orthorhombic HfZrNi3 in Cmc21 was studied in PET-OMat-S (machine-learned potential), where its VRH shear modulus G equals 42.67 GPa, its isotropic Young's modulus in the Voigt–Reuss–Hill (VRH) scheme equals 117.2 GPa, its highest Γ-point phonon frequency of the simulation cell equals 349.9 1/cm, its ΔE_mix vs. Cmce Zr2Ni3 and Cmce Hf2Ni3 equals 2.088 meV per atom, its ν_VRH equals 0.373 and its longitudinal sound speed in the polycrystalline material equals 4.650 km/s.

Within LDA, a neutral missing Sb atom (VSb) in tetragonal Ta2NbSb in P42/mmc (cell size N_atoms = 32) is found to have a D(E) averaged from about 0.4 eV below to about 0.4 eV above E_F of 0.883 states/eV per atom.